rhombohedral NaCrTe2 (R-3m) by r2SCAN (remark: doubtful: the gap is so narrow that the bands may be inverted) => me* 0.53 mₑ
Rb3NbO8 (I-42m), -0.5% biaxial strain in the (100) plane by r2SCAN => me* 2.31 mₑ
1T-SnSe2 (P-3m1), +1.8% shear strain between [1-100] and [0001] by LDA (remark: doubtful) => me* 0.29 mₑ [measured: SnSe2 (P-3m1): electron mass = 0.4 m_e (single crystal, effective mass, n-type, uncertainty 0.2)]
hexagonal BiBr3 (P6_322) by GLLB-SC (remark: doubtful: the result may have an error that comes from the set-up or the analysis) => me* 0.42 mₑ
B1 LiCl by mBJ => me* 0.53 mₑ
tetragonal KNaHI (P4mm) by revPBE => me* 0.43 mₑ
tetragonal Lu2ScAlO6 (P4/mmm) by PW91 => me* 0.49 mₑ
tetragonal SrPbTi2O6 (P4/mmm), +1.5% biaxial strain in the (001) plane by PBE (remark: doubtful: the result may have an error that comes from the set-up or the analysis) => me* 0.67 mₑ
monoclinic ordered Hf1.5Ti1.5N2O3 (Cm), -1.2% biaxial strain in the (001) plane by r2SCAN => me* 1.05 mₑ
Hf2Zr2SnS10 (P-3m1) by r²SCAN+rVV10 => me* 0.64 mₑ
Cu3Cl2Br (I4/mmm) by GFN1-xTB (tight binding) => me* 0.28 mₑ
tetragonal Y2O2Te (I4/mmm), +1% biaxial strain in the (001) plane by PBE => me* 1.84 mₑ
tetragonal ordered Ge0.5Si0.5O2 (P-42_1m), at 2.5 GPa by PBEsol => me* 0.35 mₑ
CdSnZnO3 (P4mm) by r2SCAN => me* 0.32 mₑ
monoclinic Y2HfSiO7 (Cm), +1% uniaxial strain along [001], other dimensions held by PBE => me* 0.49 mₑ
monoclinic SiO2 (C2/c), -1.5% uniaxial strain along [100] by GLLB-SC => me* 0.58 mₑ [measured: SiO2 (amorphous): electron mass = 0.5 m_e (film, tunnelling effective mass, thermally grown thin oxide, Fowler-Nordheim tunnelling)]